DFT results

According to PBEsol, ordered K0.5Li0.5TaO3 in R3, no. 146 (+1.5% (0001) biaxial strain, out-of-plane dimension fixed) (remark: doubtful) has a largest O–ligand distance in the first coordination shell of 2.096 angstrom.

At the RPBE level, hexagonal La2O2S in P-3m1, no. 164 (+0.75% isotropic strain within the (0001) plane) shows a lowest Γ-point phonon frequency excluding acoustic modes (imaginary reported as negative) of 96.33 cm^-1.

According to PBE, Pd2Au in Cmcm, no. 63 (at 8 GPa) has an average DOS within approximately ±0.2 eV of the Fermi level of 1.185 states/eV per atom.

According to r2SCAN, LaH2Cl in P6/mmm has an average electron effective mass of 0.79 m_0.